Simulation summary

r²SCAN+rVV10 gives a surface Ni atom (bonded to 4 Si, and to Cl of the adsorbate; 0.1 Å above the adsorbate-free surface's top heavy atom) beside reacted PCl3 (split into Cl2P (on Ni and Si) and Cl (on Si)) on bare NiSi(010), in the setting Pnma, whose b is the shortest axis (coverage 0.89 per nm²) (remark: the thin slab distorts; the surface is metastable, as it has a lower form; other products may be lower) a shortest bond length Ni-Si of 2.23 Å, a longest bond length Ni-Si of 2.37 Å and a bond length Ni-Cl (to the adsorbate) of 2.50 Å.